DFT results

## Na3CuO2 [P42/mnm]
r2SCAN results
volumetric mass density: 2.73 g/cm3
formation energy with respect to competing phases: -4 meV atom⁻¹
cohesive energy: 3.38 eV/atom

## scandium molybdate [Pbcn]
HSE06 results
calculated minimum direct band gap: 5.30 eV
volumetric mass density: 3.03 g/cm3
formation energy with respect to competing phases: -120 meV atom⁻¹

## Bi₁₅Mg₃₂SbO₇₂ [P3]
r2SCAN results
heat of formation: -2.06 eV/atom

## (001)-oriented TiW₃B₄ surface [Amm2]
r2SCAN results
specific surface energy: 3.11 J/m^2

## Ca16Cr15WO48 [P-1]
r2SCAN+U results
volumetric mass density: 4.64 g/cm3
formation energy with respect to competing phases: 42 meV atom⁻¹

## CuAl3As2Se2 [P-4m2]
r2SCAN+rVV10, without spin-orbit coupling, averaged at 300 K, over all directions results
direction-averaged hole mass: 1.02 m_e

## Pb2BiAsTe2 [C2/c], neutral Te vacancy
r2SCAN+rVV10 results
ΔM_tot per vacancy: 0.00 Bohr magnetons

## Sr₂AlO₃Br [P4/nmm]
HSE06 results
calculated minimum direct band gap: 5.77 eV